Computed values

Calculations on Rh(CO)2 adsorbed on Rh(111) already carrying 2.5 I adatoms per square nanometre (1.57 nm² cell) with rev-vdW-DF2 (remark: a ligand is bound by another atom than usual) yield a shortest bond from adsorbate Rh to surface Rh of 2.53 Å, a shortest bond from adsorbate C to surface Rh of 2.00 Å, a Rh-C bond length within the adsorbate of 1.91 Å, a longest C-O bond length within the adsorbate of 1.25 Å and a Rh-O bond length within the adsorbate of 2.18 Å.